First-principles data

Cd2SeTe (R3m) (+2.4% biaxial strain in the (0001) plane) was studied in bond-order (force field), where its lowest optical phonon at the zone centre (negative if imaginary) equals 56.91 cm⁻¹.
In4SbAs3 (P-43m) (+3% biaxial strain in the (001) plane) was studied in MACE-MPA-0 (machine-learned potential), where its lowest optical phonon at the zone centre (negative if imaginary) equals 49.05 cm⁻¹.
Within rigid-ion Morse (force field), cubic perovskite barium zirconium oxide (+2.4% (110) biaxial strain, out-of-plane dimension fixed) is found to have a lowest optical phonon at the zone centre (negative if imaginary) of 116.7 cm⁻¹.
Within Stillinger-Weber (force field), CdHgSTe (No. 156) is found to have a lowest optical phonon at the zone centre (negative if imaginary) of 55.76 cm⁻¹.
CuMnSeTe (R3m) was studied in PET-OMat-S (machine-learned potential) (remark: not the ground state), where its lowest optical phonon at the zone centre (negative if imaginary) equals 57.94 cm⁻¹.
Within PET-OMat-S (machine-learned potential), RbN2 (No. 139) ((100) in-plane biaxial strain of -1.5%) is found to have a lowest optical phonon at the zone centre (negative if imaginary) of 134.5 cm⁻¹.
Within MACE-MPA-0 (machine-learned potential), GeZnO2 (No. 31) is found to have a lowest optical phonon at the zone centre (negative if imaginary) of 31.06 cm⁻¹.
Within GGA-PBEsol, TiZrBa2O6 (No. 225) is found to have a lowest optical phonon at the zone centre (negative if imaginary) of 109.6 cm⁻¹.
TaWGeSi3 (No. 99) was studied in SevenNet-l3i5 (machine-learned potential), where its lowest optical phonon at the zone centre (negative if imaginary) equals 96.40 cm⁻¹.
In2PAs (No. 115) (sheared by +2.25% between the [001] and [100] axes) was studied in SevenNet-l3i5+D3(BJ) (machine-learned potential), where its lowest optical phonon at the zone centre (negative if imaginary) equals 59.79 cm⁻¹.
SnSi2CGe2 (No. 119) was studied in GGA-PBEsol, where its lowest optical phonon at the zone centre (negative if imaginary) equals 41.35 cm⁻¹.
Within MACE-MPA-0 (machine-learned potential), Sn3NbS6Se2 (No. 8) is found to have a lowest optical phonon at the zone centre (negative if imaginary) of 43.43 cm⁻¹.